DFT results

- Be2GaPN4 in Pc, (230) surface: r²SCAN (remark: may be polar) surface energy 1.87 J/m²
- Ca11CdW2O12F12 in P1: r²SCAN+rVV10 magnetic moment 0.00 μB per atom